DFT results

* rutile GeO2, chromium atom occupying a germanium lattice site, charge -1, spin 3/2, about D2h symmetry, nucleus: Ge with 6 O at 1.86 to 1.94 Å, 3.41 Å from the atom with the most spin, mean of 4 alike: HSE (remark: the isotropic part lacks core polarization) isotropic component of the germanium-73 hyperfine tensor -1.54 MHz, ⁷³Ge dipolar hyperfine constant T (A∥ = a_iso + 2T) -0.10 MHz
* Ge, iron on a lattice site, at the measured lattice, charge -2, spin 2, about D2d symmetry, nucleus: Ge with 4 Ge at 2.44 to 2.45 Å, 6.18 Å from the atom with the most spin, mean of 8 alike: r2SCAN on HSE06 geometries (remark: the isotropic part lacks core polarization) isotropic component of the germanium-73 hyperfine tensor -2.80 MHz, ⁷³Ge dipolar hyperfine constant T (A∥ = a_iso + 2T) -0.18 MHz
* zincblende Si0.5Ge0.5 (space group F-43m, No. 216), defect pair of a tin atom occupying a germanium lattice site and the silicon vacancy, an ordered alloy, charge 0, spin 1, about C3v symmetry, nucleus: Ge with 4 Si at 2.39 to 2.41 Å, 4.01 Å from the atom with the most spin, mean of 6 alike: HSE (remark: the ground state is unsure; probably depends on the cell's size; the isotropic part lacks core polarization) isotropic component of the germanium-73 hyperfine tensor -2.40 MHz, ⁷³Ge dipolar hyperfine constant T (A∥ = a_iso + 2T) -0.94 MHz